Relaxed structures from a DFT study of the reaction Al(CH3)2Cl* → Al(CH3)2* + Cl* on Al/Ni-terminated NiAl(110) precovered with 7.5 CH3 per nm²

They can include metastable forms and reference structures, such as a clean host or a free molecule. Learned potentials proposed many of the starting structures, and made any amorphous part.

A slab (Al32C7H21Ni32), relaxed in rev-vdW-DF2 with the first 32 atoms held:
92
Lattice="9.9787 0 0 -3.3262 9.408 0 0 0 25" pbc="T T F"
Ni 0 0 6
Al 2.495 0 6
Ni 4.989 0 6
Al 7.484 0 6
Al -0.832 2.352 6
Ni 1.663 2.352 6
Al 4.158 2.352 6
Ni 6.652 2.352 6
Ni -1.663 4.704 6
Al 0.832 4.704 6
Ni 3.326 4.704 6
Al 5.821 4.704 6
Al -2.495 7.056 6
Ni 0 7.056 6
Al 2.495 7.056 6
Ni 4.989 7.056 6
Al 0.832 1.176 8.037
Ni 3.326 1.176 8.037
Al 5.821 1.176 8.037
Ni 8.316 1.176 8.037
Ni 0 3.528 8.037
Al 2.495 3.528 8.037
Ni 4.989 3.528 8.037
Al 7.484 3.528 8.037
Al -0.832 5.88 8.037
Ni 1.663 5.88 8.037
Al 4.158 5.88 8.037
Ni 6.653 5.88 8.037
Ni -1.663 8.232 8.037
Al 0.832 8.232 8.037
Ni 3.326 8.232 8.037
Al 5.821 8.232 8.037
Ni 6.634 2.322 9.984
Al 9.154 2.313 9.983
Al 4.168 2.352 9.983
Ni -1.652 4.721 10.047
Al 0.839 4.695 10.017
Ni 3.346 4.68 10.002
Al 5.823 4.692 9.992
Al 4.182 9.39 10.044
Ni 1.674 2.282 10.117
Al -2.46 7.069 10.134
Al 2.523 7.061 10.062
Ni 5.022 7.13 10.118
Al -0.793 9.401 10.076
Ni 1.673 9.407 10.091
Ni 0.045 7.009 10.157
Ni -3.27 9.394 10.272
Ni -0.047 3.45 11.831
Ni 8.335 1.189 11.911
Ni 4.984 3.529 11.943
Ni 6.565 5.735 11.908
Ni 3.436 1.358 11.97
Al 7.476 3.469 12.021
Al 2.447 3.603 12.03
Ni 1.684 5.831 11.968
Al 4.144 5.869 12.019
Ni -1.518 8.309 12.036
Al 5.892 1.186 12.089
Ni 3.325 8.295 12.081
Al 0.898 8.21 12.163
Al -0.867 5.787 12.264
Al 0.849 1.228 12.443
Al 5.86 8.169 12.38
C 4.679 2.113 13.681
C 2.366 5.03 13.83
C -0.28 8.391 13.884
H 4.788 3.185 13.961
H -1.368 8.196 14.026
H 3.704 1.787 14.093
C 3.056 8.534 14.087
H 2.316 3.997 14.239
C -1.088 5.202 14.223
H 5.454 1.601 14.286
H 3.305 5.43 14.256
H 1.528 5.551 14.317
C 6.116 7.687 14.347
H -0.571 4.242 14.39
H 0.217 7.586 14.447
H -0.084 9.339 14.394
C 0.722 1.515 14.459
H 7.831 5.041 14.483
H 3.153 7.531 14.523
H 2.109 8.941 14.467
H 3.861 9.16 14.495
H 7.029 7.114 14.553
H 5.269 7.082 14.702
H -0.339 1.455 14.751
H 1.073 2.512 14.766
H -0.681 5.927 14.947
H 1.281 0.766 15.041
H 6.145 8.607 14.951
